DFT results

According to optPBE-vdW, Ga6NP2As3 in P3m1 has an energy of formation of -0.25 eV per atom.

At the DFT (PBEsol) level, LiBa$_2$TiO$_6$ in Fm$\bar{3}$m, #225 shows an energy of formation of -2.27 eV per atom.

At the HISS level, Ga$_3$In$_2$As$_4$Sb in R3m, #160 shows a calculated band gap of 0.00 eV.

At the DFT (PBEsol) level, magnetite (Fe$_3$O$_4$) in Fd$\bar{3}$m, #227 (under 5 GPa) shows a calculated band gap of 0.00 eV.

At the DFT (PBEsol) level, ordered Sr$_{0.5}$Ca$_{0.5}$F$_2$ in Cmmm, #65 (remark: without LO-TO splitting) shows a top optical phonon of 411 cm⁻¹.

At the optB88-vdW level, Ir$_2$PdGa$_3$ in P4/mmm, #123 (+3% shear, axes [100] and [001]) shows a density of states within about 0.2 eV of the Fermi level of 0.268 states/eV per atom, an energy relative to the unstrained cell of 1.174 meV/atom and a shear stress of 0.929 GPa.

According to rVV10, PdSn in P6$_3$/mmc, #194 (remark: without LO-TO splitting) has a top optical phonon of 197 cm⁻¹.

According to mBEEF, CaNiGeSi2 in I4mm has an energy of formation of -0.40 eV per atom.

According to DFT (PBEsol), ordered OsSi$_{0.75}$Ge$_{0.25}$ in R3, #146 has a volume of 13.6 Å³ per atom.

According to rVV10, InGa5Te3Se3 in Cm (+2% uniaxial strain along [010]) has a lowest optical phonon at the zone centre (negative if imaginary) of 40.47 cm⁻¹.

According to HLE17, SrPb$_3$S$_4$ in Cmmm, #65 (remark: doubtful) has a hole mass (harmonic mean over directions) of 0.236 m_e.

At the DFT (LDA) level, SrCl2 in Pnma shows an energy of formation of -2.88 eV per atom. In experiments on SrCl2 (Fm-3m), the formation enthalpy is -828.4 kJ/mol, or -2.862 eV/atom (298 K).

At the r2SCAN+rVV10 level, AlB2N3 in Cm shows a shortest distance from B to its first shell of neighbours of 1.474 Å and a longest distance from B to its first shell of neighbours of 1.483 Å.

According to DFT (PBEsol), TaTiMo$_2$P$_4$ in Amm2, #38 has an elastic Debye temperature of 555.9 K.

According to DFT (r2SCAN), Rb$_2$PdF$_3$Cl in Amm2, #38 (+2.25% shear, axes [001] and [010]) has a calculated smallest direct gap of 2.020 eV.

At the DFT (r2SCAN) level, Ag$_3$SeF in R3, #146 (at the lattice parameters of Ag$_3$SF) (remark: doubtful) shows a mean electronic relative permittivity of 7.757 and a long-wavelength refractive index (mean over directions) of 2.785.